| Crystal | Space group | Method | Bulk modulus [GPa] |
|---|---|---|---|
| RhInBi | F-43m | DFT (r2SCAN) | 99 |